Computed values

- Rb2ZnSnTe4 [I-42m]: PBE0 elastic constant C33 50.49 GPa, elastic constant C44 7.72 GPa, Poisson's ratio (Hill average) 0.253, longitudinal speed of sound in a polycrystal 2.429 km/s, transverse speed of sound in a polycrystal 1.396 km/s, elastic Debye temperature 139.5 K
- SrPd2GaP [I4mm]: DFT (PBEsol) elastic constant C33 131.9 GPa, elastic constant C44 48.20 GPa, Poisson's ratio (Hill average) 0.342, longitudinal speed of sound in a polycrystal 4.342 km/s, transverse speed of sound in a polycrystal 2.129 km/s, elastic Debye temperature 269.9 K
- IrTeI [P3m1]: rev-vdW-DF2 elastic constant C33 21.50 GPa, elastic constant C44 14.28 GPa, Poisson's ratio (Hill average) 0.255
- SrZnSi [I41md]: DFT (PBEsol) elastic constant C33 137.5 GPa, elastic constant C44 40.81 GPa, Drude plasma energy (mean over directions) 2.743 eV, Drude plasma energy (in the basal plane) 3.150 eV, Drude plasma energy (along c) 1.653 eV, resistivity times mean free path, ρλ (mean over directions) 24.99 10⁻¹⁶ Ω m²
- TiNbSnC [P-6m2]: DFT (PBEsol) elastic constant C33 283.8 GPa, elastic constant C44 108.2 GPa, Poisson's ratio (Hill average) 0.275, longitudinal speed of sound in a polycrystal 6.128 km/s, transverse speed of sound in a polycrystal 3.415 km/s, elastic Debye temperature 459.7 K
- TaMoSiC3 [P3m1]: DFT (PBEsol) elastic constant C33 419.2 GPa, elastic constant C44 36.46 GPa, Poisson's ratio (Hill average) 0.353, longitudinal speed of sound in a polycrystal 6.442 km/s, transverse speed of sound in a polycrystal 3.067 km/s, elastic Debye temperature 445.8 K
- FeCoNi [I4mm]: r2SCAN meta-GGA elastic constant C33 297.5 GPa, elastic constant C44 71.87 GPa, largest spin moment on one atom 2.951 μB
- ScHf4Cu [P4/mmm]: DFT (PBEsol) elastic constant C33 112.3 GPa, elastic constant C44 58.08 GPa, Drude plasma energy (mean over directions) 3.217 eV, Drude plasma energy (in the basal plane) 3.504 eV, Drude plasma energy (along c) 2.548 eV, resistivity times mean free path, ρλ (mean over directions) 14.22 10⁻¹⁶ Ω m²
- δ-WN [P-6m2]: r2SCAN meta-GGA elastic constant C33 721.1 GPa, elastic constant C44 119.0 GPa, Poisson's ratio (Hill average) 0.311, longitudinal speed of sound in a polycrystal 6.276 km/s, transverse speed of sound in a polycrystal 3.286 km/s, elastic Debye temperature 503.9 K
- BaAuGa3 [I4mm]: DFT (PBEsol) elastic constant C33 101.3 GPa, elastic constant C44 39.52 GPa, Poisson's ratio (Hill average) 0.288, longitudinal speed of sound in a polycrystal 3.618 km/s, transverse speed of sound in a polycrystal 1.975 km/s, elastic Debye temperature 234.1 K
- Ca2OPo [P4/nmm]: GAM elastic constant C33 66.98 GPa, elastic constant C44 17.55 GPa, Poisson's ratio (Hill average) 0.271
- NaRbK2OI2 [I4mm]: DFT (PBEsol) elastic constant C33 27.47 GPa, elastic constant C44 3.43 GPa, Poisson's ratio (Hill average) 0.303, longitudinal speed of sound in a polycrystal 2.716 km/s, transverse speed of sound in a polycrystal 1.443 km/s, elastic Debye temperature 149.1 K